DFT results

Compound & Space group & Theory & DOS within ~0.2 eV of E$_{F}$ [states/eV per atom] \\
\hline
TaRhCu4 & F-43m & HSE06 & 0.132 \\